Simulation summary

crystal, system, theory, remark, log10 of the forward rate constant in s⁻¹ (200 °C), log10 of the forward rate constant in s⁻¹ (300 °C), log10 of the forward rate constant in s⁻¹ (400 °C)
HCOOH* → COOH* + H* on Ru(10-15) precovered with 0.6 cymene nm⁻², "1.69 nm² cell, cymene: p-cymene", harmonic transition-state theory on RPBE//rev-vdW-DF2, an adsorbed state may be short-lived; the search may have missed a lower arrangement of the layer, 11.1, 11.6, 11.9
the reaction AlH3(N(CH3)3)* → AlH3* + N(CH3)3* on Ir(111) precovered with 2.5 Me-amd per nm², "1.61 nm² cell, Me-amd: N,N'-dimethylacetamidinate", harmonic transition-state theory on optB88-vdW//rev-vdW-DF2, "the same calculation in rev-vdW-DF2 missed its lab check on clean surfaces' barriers; it may split as it lands; the barrier may be too high, as the path starts above the reactants' lowest state; may be too fast, as any rise to the separated fragments isn't counted", -2.3, 0.4, 2.4